| formula | symmetry | lab value | functional | E_f [eV/atom] |
|---|---|---|---|---|
| RhVS4 (rhodium vanadium sulfide) | Pca2_1 | - | r2SCAN+rVV10 | -0.76 |
| Co2As (cobalt arsenide) | Pnma | Co2As (phase not stated): formation enthalpy = -13.5 kcal/mol (298 K) | DFT-r2SCAN | -0.01 |
| WMo4TcC6 | P-62m | - | DFT-r2SCAN | -0.14 |
| Cu3VO3 (copper vanadium oxide) | P2_1 | - | r2SCAN+U | -1.13 |
| V2MoSe6 | P63/mmc | - | vdW-DF-cx | -0.71 |
| intermetallic YNiPt | Imma | - | DFT-r2SCAN | -0.86 |
| Sr2TiSiO6 | Fm-3m | - | r2SCAN+rVV10 | -3.36 |
| Hf2ON2 | C2/c | - | DFT-HSE06 | -2.25 |
| AlBO3 | C2/c | - | DFT-r2SCAN | -2.90 |
| Li4RhBeH4 (lithium rhodium beryllium hydride) | P4mm | - | DFT-r2SCAN | -0.48 |
| In2TeSe | Cm | - | r2SCAN+rVV10 | -0.54 |
| B4O5S | C2 | - | r2SCAN+rVV10 | -2.17 |